Calculated properties

CuNbSe2 (P21/m, monoclinic) by r²SCAN -> volume 18.9 Å³ per atom
CsNaCeS3 (P21/m) by r2SCAN+rVV10 -> volume 30.1 Å³ per atom
Ca2Pt4Ga3Al (P-4m2, tetragonal) by r²SCAN -> volume 18.5 Å³ per atom
Sr3InGa (Cmcm, orthorhombic) by r²SCAN -> volume 36.4 Å³ per atom
Ca2HgTe4O10Cl2 (P-1, triclinic) by r²SCAN -> volume 18.0 Å³ per atom
La4AgAuN (Cmcm) by r²SCAN -> volume 27.8 Å³ per atom
YMnGa6 (P4/mmm, tetragonal) by r²SCAN -> volume 18.1 Å³ per atom
Cs4InBr7 (C2, monoclinic) by r2SCAN+rVV10 -> volume 41.8 Å³ per atom
HgReO4Cl (C2/m, monoclinic) by r2SCAN+rVV10 -> volume 18.8 Å³ per atom
RbPmF4 (Pnma) by r²SCAN -> volume 15.8 Å³ per atom
V4Rh5 (I4/mmm, tetragonal) by r²SCAN -> volume 13.6 Å³ per atom
Ba8RhAu2Ga (Cmmm, orthorhombic) by r²SCAN -> volume 48.0 Å³ per atom
LaPd2Bi (Pmmn, orthorhombic) by r²SCAN -> volume 23.0 Å³ per atom
Cs5BiMo4O16 (C2/c) by r²SCAN -> volume 20.2 Å³ per atom
Li3SrCrN3 (R-3, rhombohedral) by r²SCAN -> volume 11.5 Å³ per atom
CaSi(PO4)2 (C2/m, monoclinic) by r²SCAN -> volume 11.0 Å³ per atom
SrAgF6 (P-1) by r²SCAN -> volume 13.0 Å³ per atom
Zr2As2TeSe (Imm2, orthorhombic) by r²SCAN -> volume 21.9 Å³ per atom
Ba2Fe2O5 (P4/mmm) by r2SCAN+U -> volume 14.3 Å³ per atom
MgPuF6 (Fm-3m, cubic) by r²SCAN -> volume 17.8 Å³ per atom
Mo3Mn (Cmmm) by r²SCAN -> volume 15.1 Å³ per atom
NbAgGa2 (P4/mmm, tetragonal) by r²SCAN -> volume 16.2 Å³ per atom
AuPbSb (P63mc) by r2SCAN+rVV10 -> volume 26.9 Å³ per atom
WPd2Pt3 (Cmmm, orthorhombic) by r²SCAN -> volume 15.1 Å³ per atom